Computed values

According to SevenNet-0 (machine-learned potential), Va_Si^{0} (site 3 of 3) in Hf3Co2Ni4Si6 [C2/m] (45-atom cell, from the pure elements) has a defect formation energy of 2.2 eV.

At the r²SCAN+SOC level, Va_W^{0} (site 2 of 2) in TiNbW2N4 [Amm2] (24-atom cell, from the pure elements) (remark: doubtful: it includes the strain energy of another functional's geometry) shows a defect formation energy of 0.3 eV.

According to MACE-MPA-0 (machine-learned potential), Va_Mo^{0} (site 3 of 3) in WMo3N2 [P-4m2] (24-atom cell, from the pure elements) has a defect formation energy of 1.2 eV.

At the MACE-MPA-0 (machine-learned potential) level, Va_Cu^{0} (site 1 of 2) in Pt3Cu4 [R3] (28-atom cell, Pt-rich) shows a defect formation energy of 1.0 eV.

According to AM05, Va_Si^{0} (site 3 of 8) in Sn3Si8C3 [Cm] (42-atom cell, from the pure elements) (remark: doubtful: it includes the strain energy of another functional's geometry) has a defect formation energy of 0.1 eV.

At the PET-MAD-S 1.6 (machine-learned potential) level, Va_In^{0} (site 1 of 4) in In4TeS3 [Pm] (32-atom cell, from the pure elements) shows a defect formation energy of 3.1 eV.

According to PET-OMat-S+D3(BJ) (machine-learned potential), Va_As^{0} in Al4AsSb3 [I-42m] (32-atom cell, from the pure elements) has a defect formation energy of 3.6 eV.

According to DFT-PBEsol, Va_Au^{0} (14-fold site) in MgYAu4Al2 [R-3m] (32-atom cell, from the pure elements) has a defect formation energy of 1.0 eV.

According to TM, a neutral N vacancy (site 3 of 3) in Ti8N4O [P-4m2] (26-atom cell, from the pure elements) (remark: doubtful: it includes the strain energy of another functional's geometry) has a defect formation energy of 3.9 eV.

At the r²SCAN+SOC level, Va_Zn^{0} (next to 1 Au, 1 Sr and 12 Zn) in SrAuZn11 [P-1] (26-atom cell, from the pure elements) (remark: doubtful: it includes the strain energy of another functional's geometry) shows a defect formation energy of 0.8 eV.

According to DFT-HSE06, As_Al^{0} in In3AlAs2Sb2 [Fmm2] (32-atom cell, from the pure elements) (remark: doubtful: it includes the strain energy of another functional's geometry) has a defect formation energy of 2.1 eV.

According to r²SCAN+SOC, Va_Nb^{0} (site 1 of 4) in Ta2Nb4C3 [Cm] (27-atom cell, from the pure elements) (remark: doubtful: it includes the strain energy of another functional's geometry) has a defect formation energy of 5.0 eV.

According to SevenNet-0 (machine-learned potential), a neutral Sn-on-Si antisite (site 5 of 6) in SnSi3C2Ge2 [Pm] (32-atom cell, from the pure elements) has a defect formation energy of 1.3 eV.

At the vdW-DF3-opt2 level, Va_B^{0} in Zr4BN3 [Pm-3m] (32-atom cell, from the pure elements) (remark: doubtful: it includes the strain energy of another functional's geometry) shows a defect formation energy of 0.8 eV.

According to vdW-DF2, C_i^{0} in Ti4SnTe8 [R-3m] (26-atom cell, from the pure elements) (remark: doubtful: it includes the strain energy of another functional's geometry) has a defect formation energy of 0.8 eV.

According to DFT-PBEsol, a neutral Cr-on-Nb antisite in Nb2Cr3Si [P63/mmc] (36-atom cell, from the pure elements) has a defect formation energy of 1.4 eV.

At the DFT-HSE06 level, Va_Ge^{0} (site 3 of 3) in SnGe [P-1] (24-atom cell, Ge-rich) (remark: doubtful: it includes the strain energy of another functional's geometry) shows a defect formation energy of 2.1 eV.

According to DFT (LDA), Cu_i^{0} in Ga7P6As [R3m] (42-atom cell, from the pure elements) (remark: doubtful: it includes the strain energy of another functional's geometry) has a defect formation energy of 1.9 eV.

According to r²SCAN-L, Va_Ge^{0} in SrMg2PtGe [I4mm] (25-atom cell, from the pure elements) (remark: doubtful: it includes the strain energy of another functional's geometry) has a defect formation energy of 1.5 eV.

At the DFT-PBEsol level, a neutral Mn vacancy in Na3Mn2SbO6 [C2/m] (48-atom cell, from the pure elements) shows a defect formation energy of 0.4 eV.

According to DFT-r2SCAN, Va_Sr^{0} in SrNi2Sb2 [P4/nmm] (30-atom cell, from the pure elements) has a defect formation energy of 3.5 eV.

According to DFT (LDA), Ca_Pt^{0} (4-fold site) in Ca2Pt3CuAl4 [P-4m2] (30-atom cell, from the pure elements) (remark: doubtful: it includes the strain energy of another functional's geometry) has a defect formation energy of 3.0 eV.

According to DFT-r2SCAN, a neutral S vacancy in ZrAg3S4 [P-43m] (32-atom cell, from the pure elements) has a defect formation energy of 1.3 eV.

At the DFT-HSE06 level, a neutral O vacancy (next to 1 Li) in LiYMo3O8 [P3m1] (26-atom cell, from the pure elements) shows a defect formation energy of 5.5 eV.

At the DFT-HSE06 level, a neutral La-on-Ag antisite (4-fold site) in La2Ag3Zn4In [P-4m2] (30-atom cell, from the pure elements) (remark: doubtful: it includes the strain energy of another functional's geometry) shows a defect formation energy of 1.0 eV.

At the DFT-r2SCAN level, a neutral Pb interstitial in Pb7S3Se4 [Cm] (42-atom cell, from the pure elements) shows a defect formation energy of 2.8 eV.

At the MACE-MPA-0+D3(BJ) (machine-learned potential) level, P_In^{0} (site 1 of 3) in In7AlP8 [Fmm2] (32-atom cell, from the pure elements) shows a defect formation energy of 1.7 eV.

According to r²SCAN+SOC, N_i^{0} in ZrAsS [C2/m] (30-atom cell, from the pure elements) (remark: doubtful: it includes the strain energy of another functional's geometry) has a defect formation energy of 0.9 eV.

According to MS1, In_i^{0} in In4Ga2AlP7 [Cm] (42-atom cell, from the pure elements) (remark: doubtful: it includes the strain energy of another functional's geometry) has a defect formation energy of 4.5 eV.

At the DFT-HSE06 level, H_i^{0} in Ta2WMoP4 [P-6m2] (32-atom cell, from the pure elements) (remark: doubtful: it includes the strain energy of another functional's geometry) shows a defect formation energy of 0.2 eV.

According to PET-MAD-S 1.6 (machine-learned potential), Pt_Pd^{0} in Ti2Pt3Pd3 [P6_3/mmc] (48-atom cell, from the pure elements) has a defect formation energy of -0.3 eV.

According to HSE06+D3(BJ), Mg_Sn^{0} in MgSn2O3 [Pmmn] (24-atom cell, from the pure elements) (remark: doubtful: it includes the strain energy of another functional's geometry) has a defect formation energy of -2.1 eV.